DFT results

At the r²SCAN+rVV10 level, the band of the Si-H stretch of SiH bonded to Ge and two Si (one mode per cell) at the reacting site after the step SiH2Cl* → SiH* + HCl(g) (at two bonded surface atoms (Ge-SiH2Cl and Ge-H)) on otherwise hydrogen-covered silicon (110) face (cell area 1.3 nm²) (remark: not checked against measurements; the product may have lower forms) shows an infrared intensity (per cell, field normal to the surface) of 7.5 km/mol.
According to rev-vdW-DF2, the band of the Si-O stretch of OH bonded to Si (3 modes per cell) at the reacting site before the step O-H* + Si(nPr)(OMe)3 → O-Si(nPr)(OMe)2* + MeOH on a-SiO2 with 4.1 surface OH sites per nm² (cell area 1.5 nm²) (remark: not checked against measurements; one small patch, and a learned potential made the glass; less sure, as it couples to atoms that were held) has an infrared intensity (per cell, field normal to the surface) of 98 km/mol.
At the HSE06-D3(BJ) level, the band of the antisymmetric N-H stretch of hydrogen-bonded NH2 bonded to Si (one mode per cell) at the reacting site after the step N-H* + RuCp2 → N-Ru(C5H5)* + CpH on β-Si3N4(0001) with surface densities of 6.0 nm⁻² for NH2 and 6.0 nm⁻² for NH (cell area 1.5 nm²) (remark: not checked against measurements; the product may have lower forms) shows an infrared intensity (per cell, field normal to the surface) of 26 km/mol.